Computed values

formula & space group & functional & computed bandgap energy [eV] \\
\hline
ordered Zr₀.₅Ti₀.₅Se₂ & P2/c & DFT-HSE06 & 0.44 \\